DFT results

r²SCAN+SOC gives a neutral H interstitial in Y2Rh5P2 (space group P4/mmm) (36-atom cell) a density of states within about 0.4 eV of the Fermi level of 0.414 states/eV per atom. PBEsol predicts that Zr on the Co site (Zr_Co) in C15 NbCo2 (space group Fd-3m) (25% Zr doping) has a density of states within about 0.4 eV of the Fermi level of 1.250 states/eV per atom. HSE06 gives Zr2Au2In (space group P4_2/mnm) a density of states within about 0.4 eV of the Fermi level of 0.461 states/eV per atom. r2SCAN predicts that Cd on the Ag site (Cd_Ag) in La2AgBi (space group P4/mmm) (1/8 substitution) has a substitution energy of -0.2 eV.